Simulation summary

- K3P(10-10) (P63/mmc)/AlInN2(010) (Pmc21) [wurtzite (10-10)]: r2SCAN+rVV10 work of separation 1.09 J/m², shortest distance across 2.54 Å, interface dipole -2.78 eV
- BP(100) (F-43m) on top of CuInTe2(001) (I-42d), fit 2: r2SCAN+rVV10 with HSE06 band edges valence offset (film less substrate) -0.0876 eV, conduction offset (film less substrate) 1.03 eV
- Fm-3m CaO(100) on R-3c Cr2O3(10-11): r2SCAN+rVV10 work of separation 1.23 J/m², shortest distance across 1.96 Å, interface dipole -3.10 eV
- Cu2CdSiTe4(001) (I-42m) on top of Ge(100) (Fd-3m): r2SCAN+rVV10 with HSE06 band edges valence offset (film less substrate) -0.813 eV, conduction offset (film less substrate) -0.344 eV
- InGaP2(001) (P-4m2) [zincblende (100)]/AgCuS(010) (Cmcm): r2SCAN+rVV10 work of separation 0.948 J/m², shortest distance across 2.28 Å, interface dipole -0.238 eV
- I4/mcm SrS2(112) on I-42m Cu2HgSiTe4(110), fit 3: r2SCAN+rVV10 with HSE06 band edges valence offset (film less substrate) -0.192 eV, conduction offset (film less substrate) 1.49 eV
- LaAlO3(10-14) (R-3c) on top of BP(110) (F-43m): r2SCAN+rVV10 with HSE06 band edges valence offset (film less substrate) -3.25 eV, conduction offset (film less substrate) 0.0477 eV
- InAs0.4375Sb0.5625/InAs0.3125Sb0.6875 on InAs0.4375Sb0.5625(001): HSE06 + spin-orbit coupling (remark: a layer has next to no gap) hole barrier from the first layer into the second -0.111 eV